We ran RPBE on r2SCAN+rVV10 geometries on an Ir adatom on monolayer 1H-MoS2 (free-standing, one S vacancy in the upper face) under 2% biaxial tension (remark: not checked against measurements; from below, a trap on the path costs more to leave) and found that its crossing barrier from the upper face to the lower face, with the landed adatom as initial state is 3.38 eV and its activation energy for passing through the sheet from below, starting from the landing site is 1.36 eV.
We ran RPBE on r2SCAN+rVV10 geometries on Nb adatom on a free-standing 1H-MoS2 monolayer with two neighbouring V_S2 column vacancies, top and bottom S missing in each (remark: not checked against measurements; a trap on the path costs more to leave; leaving the opening costs more) and found that its ΔE‡ for passage through the sheet, relative to the landing site is 2.25 eV.